PBEsol ΔSCF on HSE06 geometries run on amorphous SiO2 with an orthorhombic Hf0.5Zr0.5O2(100) overlayer, Zr atom (bonded to 7 O at 2.09 to 2.32 Å; 3.8 Å from the defect's centre; 3.6 Å into the orthorhombic Hf0.5Zr0.5O2 from the interface) at interstitial H (charge +1; 2.2 Å into the orthorhombic Hf0.5Zr0.5O2 from the interface) in a stack (remark: atoms' shifts narrowly missed their lab check; one small model of the interface; the alloy is an ordered stand-in) finished: core-level Zr 3d binding-energy shift (relative to the mean line inside the orthorhombic Hf0.5Zr0.5O2 without the defect) = 0.15 eV, initial-state part of the Zr 3d shift (relative to the mean line inside the orthorhombic Hf0.5Zr0.5O2 without the defect) = 0.15 eV, screening part of the Zr 3d XPS chemical shift, measured from the mean line position within the orthorhombic Hf0.5Zr0.5O2 with the defect absent = 0.00 eV
harmonic transition-state theory on r2SCAN+rVV10//rev-vdW-DF2 run on the reaction SiH3F* → SiH3* + F* on Si-terminated tetragonal MoSi2(112) (remark: the same calculation in rev-vdW-DF2 missed its lab check on barriers) finished: log10 of the forward rate coefficient in s⁻¹ at 200 °C = 4.3, log10 of the forward rate coefficient in s⁻¹ at 300 °C = 5.6, log10 of the forward rate coefficient in s⁻¹ at 400 °C = 6.5, log₁₀(k_−1/s⁻¹), reverse step, per site with θ = 1 for each reacting adsorbate, T = 300 °C = -5.2, log10 of the reactive sticking probability at 300 °C = -6.9
HSE06-D3(BJ)//r2SCAN+rVV10 run on amorphous HfO2 with 6.7×10¹⁴ OH/cm², tetrakis(ethylmethylamido)hafnium adsorbed on a full inhibitor layer of acetylacetone (enol) (bound by Hacac + OH* → C5H7O2* + H2O; 3.3 per nm²), less one molecule per cell,, slab cell with a surface area of 1.19 nm² (remark: not checked against measurements; crowded by its periodic images; one patch of a glass that a learned potential made) finished: molecular ΔE_ads (negative for binding) = -1.03 eV
ωB97M-V//PBE0-D3(BJ) run on gas-phase reaction WF5(OiPr) → WF5 + OiPr (remark: not checked against measurements; unsure, as CCSD(T) disagrees) finished: BDE_298 = 373.4 kJ mol⁻¹, reaction Gibbs energy, Δ_rG, at T = 298 K and p = 1 bar = 315 kJ mol⁻¹, reaction Gibbs energy, Δ_rG, at T = 500 K and p = 1 bar = 274 kJ mol⁻¹, reaction Gibbs energy, Δ_rG, at T = 700 K and p = 1 bar = 233 kJ mol⁻¹
HSE run on wurtzite GaN, N-on-Ga antisite (N_Ga), total magnetic moment 0 μB for q = 0 and 1 μB for q = -1, metastable configuration at q = 0 (remark: such barriers missed their lab check, and real ones can be far lower) finished: classical electron trapping barrier from configuration-coordinate potential energy curves, defect charge 0 before capture = 0.12 eV, electron capture barrier from Marcus theory (initial charge state 0) = 0.03 eV, classical activation energy for hole capture at charge -1, from the CC diagram = 1.37 eV, Marcus hole-capture barrier, q = -1 = 0.64 eV
transition-state theory with Eckart tunneling on ωB97M-V//ωB97X-D3(BJ) run on gas-phase reaction WCl5 + cyclo[NHSiH2NHSiH2] → W(cyclo[NSiH2NHSiH2])Cl4 + HCl, second reactant: a molecular model of a silazane ring of two Si; surface modeled: silicon nitride (remark: not checked against measurements; a structure keeps a stray imaginary mode; overstated, as the saddle lies below the reactants; strong spin-orbit coupling is left out) finished: log10(k_∞/k_coll) at 100 °C = -3.8, log10(k_∞/k_coll) at 200 °C = -4.2, log10(k_∞/k_coll) at 300 °C = -4.4, log10(k_∞/k_coll) at 400 °C = -4.5
r2SCAN+rVV10 run on slab model of the orthorhombic Pca21 ZrO2 (111) surface (free-standing, 4 cation layers), polar c axis, F⁻ adsorption on the positive face and F-for-O substitution on the negative face, 1 of each per 46 Å² surface cell (remark: not checked against measurements; the k-mesh can miss a band edge) finished: ionization energy at the positive polar face = 7.33 eV, ionisation energy I of the surface with negative bound charge = 7.02 eV, electron affinity E_vac − E_C on the side with positive bound polarization charge = 3.07 eV, χ (P⁻ surface) = 2.76 eV, calculated band gap (counting any surface states) = 4.26 eV
scalar-relativistic MP2 run on an isolated pair of neutral Cd atoms, lowest electronic state found, relative to the separate atoms (remark: not checked against measurements) finished: interaction potential at an internuclear distance of 3 Å = -0.028 eV
r2SCAN+rVV10 run on Sn(OtBu)4 adsorbed on α-cristobalite SiO2(101) with 4.9 single silanols per nm², coverage 0.61 per nm², intact finished: min. d(H···O), H-bond with surface O-H as the donor = 1.72 Å, largest change in C–O bond distance upon adsorption = 0.028 Å, largest change in Sn–O bond distance upon adsorption = 0.024 Å
PBEsol ΔSCF on r2SCAN+rVV10 geometries run on unpassivated silicon (100) in the p(2×2) tilted-dimer structure, Cl atom (in CH3AlCl; bonded to Al) of reacted AlMe2Cl (split into CH3AlCl (on Si) and CH3 (on Si)), 0.85 nm⁻² coverage (remark: not checked against measurements; other products may be lower) finished: core-level Cl 2p3/2 binding-energy shift (relative to Cl bonded to Al in gaseous AlMe2Cl) = -2.00 eV
LAK on r2SCAN geometries run on amorphous In-Ga-Zn oxide (In:Ga:Zn = 5:1:3), In atom (bonded to 6 O; 3.51 Å from the defect) at interstitial H (charge -1; as H on metal; nearest metals Zn at 1.7 Å, In at 1.7 Å, Zn at 2.5 Å, In at 3.1 Å and In at 3.3 Å) (remark: such values missed their lab check, which had only other elements; a learned potential made the glass; usually not the lowest form at this charge) finished: C_Q (e²qQ/h) of ¹¹⁵In = 185 MHz
rev-vdW-DF2 run on surface reaction of acac ligands with adsorbed H2O to adsorbed Hacac and OH on Mo(110), Hacac: acetylacetone (enol), acac: acetylacetonate (remark: not checked against measurements) finished: ΔE_rxn (species adsorbed separately) = -0.20 eV
ωB97M-V//ωB97X-D3(BJ) run on gas-phase dissociation ZnEt2(OMe2)⁻ (in loosely held pieces) → ZnEt(OMe2)⁻ (as loosely held pieces) + C2H5 (remark: not checked against measurements; more diffuse functions might bind the anion more; the ion is at best metastable; a dipole-bound anion wouldn't show in this basis) finished: D(0 K) = 1.56 eV
HSE06 ΔSCF run on SiO2 on unstrained Si0.5Ge0.5(001), O atom (bonded to 2 Si at 1.60 to 1.63 Å with an angle of 135°; 3.4 Å from the defect's centre; 1.6 Å into the amorphous SiO2 from the interface) at a Ge dangling bond (backed by two Si and one Ge) (charge 0; spin moment 1 μB; 0.5 Å into the Si0.5Ge0.5 from the interface) in a stack (remark: atoms' shifts narrowly missed their lab check; one small model of the interface; the alloy is an ordered stand-in; the mean of any spin-split line) finished: E_B(O 1s, with defect) − E_B(O 1s, same atom without defect) = -0.04 eV
HSE06 on r2SCAN geometries run on amorphous InGaZnO4 quenched at 270 K/ps, O atom (bonded to 1 Ga and 2 Zn; to 1 Ga and 3 Zn without the defect; 1.86 Å from the defect) at interstitial H (charge +1; as a hydroxyl; nearest metals Zn at 2.2 Å, Ga at 2.4 Å, Zn at 2.6 Å, Zn at 2.7 Å and In at 2.7 Å) (remark: such values missed their lab check; a learned potential made the glass) finished: oxygen-17 quadrupolar coupling C_Q = -5.26 MHz
HSE run on α-Al2O3 (R-3c), Pd on Al's site, in its lowest form at each charge (remark: the supercell may bias an open shell's anisotropy; not checked against measurements) finished: defect level E(0/-1) − E_v, hydrostatic strain with ΔV/V₀ = -1.5% = 3.709 eV, defect level E(0/-1) − E_v, hydrostatic strain with ΔV/V₀ = +1.5% = 3.545 eV, thermodynamic transition level ε(0/-1) relative to the valence band maximum under -2% biaxial strain in the (001) plane = 3.756 eV, thermodynamic transition level ε(0/-1) relative to the valence band maximum under +2% biaxial strain in the (001) plane = 3.282 eV, defect level E(0/-1) − E_v in the most stable orientation, uniaxially stressed along [100] to -1% strain = 3.675 eV, defect level E(0/-1) − E_v in the most stable orientation, uniaxially stressed along [100] to +1% strain = 3.594 eV
r²SCAN run on sphalerite-type AlN with B occupying 25% of the cation sublattice, σ = 0, single SQS configuration, Al36B12N48 (remark: not checked against measurements) finished: E − E_wz = 21.3 meV per formula unit
rev-vdW-DF2//r2SCAN+rVV10 run on clean GaP(110) surface, reaction Mg(C5H5)2(g) → MgC5H5* + C5H5* (dissociative adsorption; MgC5H5 goes to the P atom and C5H5 to the Ga atom) at two bonded surface atoms (bare Ga and bare P), lateral cell area of 1.25 nm² (remark: not checked against measurements) finished: reactant adsorption energy (negative if bound) = -1.06 eV, reaction energy with the separated reactants as the zero of energy, to the product = -0.56 eV
ωB97M-V//ωB97X-D3(BJ) run on gaseous HfMe3, name: trimethylhafnium finished: energy change of the cation on relaxation from the neutral geometry = -0.34 eV, energy of the relaxed anion relative to the anion at the neutral geometry = -0.05 eV
LAK on r2SCAN geometries run on amorphous mixed oxide of indium, gallium and zinc in the atomic proportions 3:1:2, Zn atom (bonded to 4 O at 1.88 to 2.02 Å), quenched structure 5, no defects (remark: such values missed their lab check; a learned potential made the glass; the sign means little, as η is near 1) finished: ⁶⁷Zn quadrupole coupling constant (C_Q) = 16.2 MHz
B3LYP-D4/C-PCM run on second intermediate along the reaction coordinate for Ti–O cleavage by HF2⁻ in water (TiO2 modeled as a Ti(OH)2F-OTi(OH)3 cluster), 3 further explicit waters, etchant at 1 mol/L, a path on which the metal first binds the new group; at this point: with the bond whole and a new group other than water on the metal finished: Ti(central)–O(leaving) bond length = 1.888 Å
HSE06 on r2SCAN geometries run on amorphous indium zinc oxide with an atomic In:Zn ratio of 1:1, O atom (bonded to 1 In and 3 Zn; 3.51 Å from the defect) at interstitial H (charge -1; as a hydroxyl; nearest metals Zn at 2.3 Å, In at 2.5 Å, In at 2.6 Å, In at 2.8 Å and In at 2.8 Å) (remark: such values missed their lab check; a learned potential made the glass; metals trap two of the electrons, and in HSE06 such forms are almost never as stable as charge +1; includes a lasting rearrangement of the glass) finished: oxygen-17 quadrupolar coupling C_Q = 2.20 MHz
DD-PBE0 on HSE06 geometries run on 4H-SiC, Cl–H defect pair (Cl_C–H_i), 4H polytype, charge -1, spin 1/2, on the hexagonal site of C, about C1 symmetry, nucleus: C with 4 Si at 1.88 to 1.91 Å, 4.4 Å from the atom with the most spin finished: ¹³C isotropic hyperfine parameter a_iso = 22.7 MHz, dipolar part of the ¹³C hyperfine interaction, (A∥ − A_iso)/2 = 1.75 MHz, Voronoi spin population of the atom = 0.017 electrons
PBE0-D3(BJ)//ωB97X-D3(BJ) run on dissociative attachment of a free electron to SbOBr (gas phase, products SbBr⁻ and O) (remark: not checked against measurements) finished: thermochemical threshold E_th(0 K) = 2.67 eV